PBEsol (partly with r2SCAN force constants) + T-matrix run on ZnInGaO4 (IGZO) in R3m, Mn incorporated on the Zn sublattice, ordered structure, charge state +1, 4 unpaired electrons (remark: not checked against measurements; the defect's scattering is probably a little low; a charged defect's resonance can depend on the cell's size; leaves out scattering by the defect's spin or reorientation; the real, disordered material conducts heat much less well) finished: ν_res, lowest resonant scattering frequency of phonons, sharp or broad, from phase shifts = 2.9 THz
PBEsol (partly with r2SCAN force constants) + T-matrix run on BN in F-43m, interstitial Cu, charge -1 (remark: not checked against measurements; the defect's scattering is probably a little low; a charged defect's resonance can depend on the cell's size; from a small supercell, whose images affect the defect strongly) finished: ν_res, lowest resonant scattering frequency of phonons, sharp or broad, from phase shifts = 5.1 THz
HSE06 (partly with r2SCAN force constants) + T-matrix run on diamond (carbon), substitutional Ga, defect charge of -1 (remark: not checked against measurements) finished: ν_res, lowest resonant scattering frequency of phonons, sharp or broad, from phase shifts = 8.5 THz
r2SCAN + T-matrix run on cubic diindium trioxide, P incorporated on the O sublattice, charge state +3, P relaxed off-center, resembling an interstitial–vacancy pair (remark: not checked against measurements; the defect's scattering is probably a little low; a charged defect's resonance can depend on the cell's size) finished: ν_res, lowest resonant scattering frequency of phonons, sharp or broad, from phase shifts = 1.8 THz
PBEsol (partly with r2SCAN force constants) + T-matrix run on wurtzite aluminium nitride, Ag incorporated on the Al sublattice, defect charge of -2 (remark: not checked against measurements; the defect's scattering is probably a little low; a charged defect's resonance can depend on the cell's size; from a small supercell, whose images affect the defect strongly) finished: ν_res, lowest resonant scattering frequency of phonons, sharp or broad, from phase shifts = 2.4 THz
HSE06 (partly with r2SCAN force constants) + T-matrix run on alpha-aluminum(III) oxide, Fe at an interstitial site, q = +3, spin S = 1/2 (remark: not checked against measurements; the defect's scattering is probably a little low; a charged defect's resonance can depend on the cell's size; leaves out scattering by the defect's spin or reorientation) finished: ν_res, lowest resonant scattering frequency of phonons, sharp or broad, from phase shifts = 6.1 THz
r2SCAN + T-matrix run on alpha-germanium, Si at an interstitial site, electrically neutral (remark: not checked against measurements) finished: ν_res, lowest resonant scattering frequency of phonons, sharp or broad, from phase shifts = 1.4 THz
r2SCAN + T-matrix run on 4H-carborundum, Nb incorporated on the Si sublattice, 4H, Si(k) site, charge state -1, 2 unpaired electrons (remark: not checked against measurements; the defect's scattering is probably a little low; a charged defect's resonance can depend on the cell's size; leaves out scattering by the defect's spin or reorientation; rough, as its electronic state depends on the k-points) finished: ν_res, lowest resonant scattering frequency of phonons, sharp or broad, from phase shifts = 3.6 THz
HSE06 (partly with r2SCAN force constants) + T-matrix run on ZB indium monophosphide, Mg incorporated on the In sublattice, defect charge of -1 (remark: not checked against measurements; the defect's scattering is probably a little low; a charged defect's resonance can depend on the cell's size; the change in the bonds probably reaches beyond the atoms calculated) finished: ν_res, lowest resonant scattering frequency of phonons, sharp or broad, from phase shifts = 3.1 THz
HSE06 (partly with r2SCAN force constants) + T-matrix run on zinc-blende aluminum monophosphide, B at an interstitial site, defect charge of +1 (remark: not checked against measurements; the defect's scattering is probably a little low; a charged defect's resonance can depend on the cell's size; from a small supercell, whose images affect the defect strongly) finished: ν_res, lowest resonant scattering frequency of phonons, sharp or broad, from phase shifts = 2.7 THz
PBEsol (partly with r2SCAN force constants) + T-matrix run on alpha-gallium sesquioxide in R-3c, H at an interstitial site, defect charge of +1 (remark: not checked against measurements; the defect's scattering is probably a little low; a charged defect's resonance can depend on the cell's size) finished: ν_res, lowest resonant scattering frequency of phonons, sharp or broad, from phase shifts = 3.9 THz
PBEsol (partly with r2SCAN force constants) + T-matrix run on wurtzite BeO in P63mc, interstitial H, charge +1 (remark: not checked against measurements; the defect's scattering is probably a little low; a charged defect's resonance can depend on the cell's size; rough, as an atom is too loosely held to be harmonic) finished: ν_res, lowest resonant scattering frequency of phonons, sharp or broad, from phase shifts = 3.4 THz
r2SCAN + T-matrix run on cassiterite (tin(IV) oxide), Zr incorporated on the Sn sublattice, electrically neutral (remark: not checked against measurements) finished: ν_res, lowest resonant scattering frequency of phonons, sharp or broad, from phase shifts = 2.9 THz
HSE06 (partly with r2SCAN force constants) + T-matrix run on c-elemental silicon, substitutional Tl, defect charge of -1 (remark: not checked against measurements) finished: ν_res, lowest resonant scattering frequency of phonons, sharp or broad, from phase shifts = 1.8 THz
r2SCAN + T-matrix run on cubic boron monoarsenide in F-43m, Fe incorporated on the B sublattice, defect charge of +1 (remark: not checked against measurements) finished: ν_res, lowest resonant scattering frequency of phonons, sharp or broad, from phase shifts = 3.8 THz
HSE06 (partly with r2SCAN force constants) + T-matrix run on beta-trisilicon tetranitride, O at an interstitial site, electrically neutral (remark: not checked against measurements; this method makes the pure crystal's conductivity far too high) finished: ν_res, lowest resonant scattering frequency of phonons, sharp or broad, from phase shifts = 5.8 THz